t-phase HfO2 (P42/nmc) with 6.25% Y (cation-site basis) and 1.56% compensating O vacancies (O-site basis), on a (001) polar-phase template at 0% epitaxial strain, in its own energetically favored orientation, one Hf30Y2O63 quasirandom configuration
functional: r²SCAN+rVV10
remark: not checked against measurements; the tetragonal cell is distorted, and is tetragonal only on average
minimum pseudocubic lattice parameter: 5.034 Å
intermediate pseudocubic lattice parameter: 5.081 Å
longest pseudocubic lattice constant: 5.245 Å

antipolar orthorhombic (Pbca) ZrO2 with Ba on 3.12% of the cation sites and compensating vacancies on 1.56% of the O sites, clamped to the polar phase's (111) plane at +3% biaxial strain, in its own lowest orientation, one quasi-random Zr31BaO63 cell
functional: r²SCAN+rVV10
remark: not checked against measurements
minimum pseudocubic lattice parameter: 5.125 Å
intermediate pseudocubic lattice parameter: 5.172 Å
longest pseudocubic lattice constant: 5.349 Å

ZrO2:La,F (antipolar Pbca, La = 3.12% of cations, F = 1.56% of anions), zero stress, one Zr31LaO63F special quasirandom structure (SQS)
functional: r²SCAN+rVV10
remark: not checked against measurements
minimum pseudocubic lattice parameter: 5.057 Å
intermediate pseudocubic lattice parameter: 5.107 Å
longest pseudocubic lattice constant: 5.273 Å

monoclinic (P21/c) HfO2 with Al on 6.25% of the cation sites, Y on 6.25% of the cation sites and compensating vacancies on 3.12% of the O sites, stress-free, one quasi-random Hf28Al2Y2O62 cell
functional: r²SCAN+rVV10
remark: not checked against measurements
minimum pseudocubic lattice parameter: 5.124 Å
intermediate pseudocubic lattice parameter: 5.164 Å
longest pseudocubic lattice constant: 5.267 Å

Zr-doped antipolar orthorhombic HfO2 (Pbca, 50% cation substitution, dopants filling neighboring cation planes one after another, planes normal to the polar-phase b axis), supercell of Hf16Zr16O64, σ_ij = 0 for all components
functional: r2SCAN
minimum pseudocubic lattice parameter: 5.026 Å
intermediate pseudocubic lattice parameter: 5.080 Å
longest pseudocubic lattice constant: 5.249 Å

La,H-codoped t-ZrO2 (P42/nmc) with 6.25% La on the cation sublattice and 3.12% H on the anion sublattice, zero stress, one Zr30La2O62H2 special quasirandom structure (SQS)
functional: LDA
remark: not checked against measurements
minimum pseudocubic lattice parameter: 5.059 Å
intermediate pseudocubic lattice parameter: 5.078 Å
longest pseudocubic lattice constant: 5.131 Å

t-phase ZrO2 (P42/nmc) with 3.12% Mg (cation-site basis) and 1.56% compensating O vacancies (O-site basis), on a (001) polar-phase template at -1% epitaxial strain, in its own energetically favored orientation, one Zr31MgO63 quasirandom configuration
functional: LDA
remark: not checked against measurements
minimum pseudocubic lattice parameter: 4.964 Å
intermediate pseudocubic lattice parameter: 5.039 Å
longest pseudocubic lattice constant: 5.151 Å

m-Hf0.75Zr0.25O2 (space group P21/c) with uncompensated oxygen vacancies at 3.12% of oxygen sites, zero stress, one Hf24Zr8O62 special quasirandom structure (SQS)
functional: r2SCAN
remark: not checked against measurements
minimum pseudocubic lattice parameter: 5.118 Å
intermediate pseudocubic lattice parameter: 5.194 Å
longest pseudocubic lattice constant: 5.287 Å

t-phase ZrO2 (P42/nmc) with 6.25% Er (cation-site basis) and 1.56% compensating O vacancies (O-site basis), on a (111) polar-phase template at +2% epitaxial strain, in its own energetically favored orientation, one Zr30Er2O63 quasirandom configuration
functional: r²SCAN+rVV10
remark: not checked against measurements; the tetragonal cell is distorted, and is tetragonal only on average
minimum pseudocubic lattice parameter: 5.125 Å
intermediate pseudocubic lattice parameter: 5.139 Å
longest pseudocubic lattice constant: 5.242 Å

t-phase ZrO2 (P42/nmc) with 6.25% Sc (cation-site basis) and 1.56% compensating O vacancies (O-site basis), on a (111) polar-phase template at -1% epitaxial strain, in its own energetically favored orientation, one Zr30Sc2O63 quasirandom configuration
functional: LDA
remark: not checked against measurements
minimum pseudocubic lattice parameter: 5.018 Å
intermediate pseudocubic lattice parameter: 5.022 Å
longest pseudocubic lattice constant: 5.097 Å

antipolar orthorhombic Pbca Hf0.5Zr0.5O2 with a boron cation fraction of 12.5% and a compensating oxygen-vacancy concentration of 3.12% of O sites, zero stress, one Hf14Zr14B4O62 special quasirandom structure (SQS)
functional: LDA
remark: not checked against measurements
minimum pseudocubic lattice parameter: 4.975 Å
intermediate pseudocubic lattice parameter: 5.040 Å
longest pseudocubic lattice constant: 5.155 Å

antipolar orthorhombic Pbca Hf0.5Zr0.5O2 with a magnesium cation fraction of 3.12% and a compensating oxygen-vacancy concentration of 1.56% of O sites, on a (111) polar-phase template at 0% epitaxial strain, in its own energetically favored orientation, one Zr16Hf15MgO63 quasirandom configuration
functional: r2SCAN
remark: not checked against measurements
minimum pseudocubic lattice parameter: 5.037 Å
intermediate pseudocubic lattice parameter: 5.090 Å
longest pseudocubic lattice constant: 5.257 Å

antipolar orthorhombic Pbca HfO2 with a lutetium cation fraction of 6.25% and a compensating oxygen-vacancy concentration of 1.56% of O sites, zero stress, one Hf30Lu2O63 special quasirandom structure (SQS)
functional: r2SCAN
remark: not checked against measurements
minimum pseudocubic lattice parameter: 5.018 Å
intermediate pseudocubic lattice parameter: 5.086 Å
longest pseudocubic lattice constant: 5.238 Å

antipolar orthorhombic (Pbca) Hf0.5Zr0.5O2 with Ce on 6.25% of the cation sites, clamped to the polar phase's (001) plane at -1% biaxial strain, in its own lowest orientation, one quasi-random Hf15Zr15Ce2O64 cell
functional: PBEsol
remark: not checked against measurements
minimum pseudocubic lattice parameter: 5.011 Å
intermediate pseudocubic lattice parameter: 5.110 Å
longest pseudocubic lattice constant: 5.208 Å

monoclinic (P21/c) Hf0.5Zr0.5O2 with Mg on 6.25% of the cation sites and compensating vacancies on 3.12% of the O sites, clamped to the polar phase's (111) plane at +2% biaxial strain, in its own lowest orientation, one quasi-random Hf15Zr15Mg2O62 cell
functional: r²SCAN+rVV10
remark: not checked against measurements
minimum pseudocubic lattice parameter: 4.964 Å
intermediate pseudocubic lattice parameter: 5.129 Å
longest pseudocubic lattice constant: 5.292 Å

tetragonal P42/nmc ZrO2, epitaxially strained to the (101) plane of the polar phase at -2% biaxial strain, in its own lowest-energy orientation
functional: LDA
remark: not checked against measurements
minimum pseudocubic lattice parameter: 4.916 Å
intermediate pseudocubic lattice parameter: 5.052 Å
longest pseudocubic lattice constant: 5.121 Å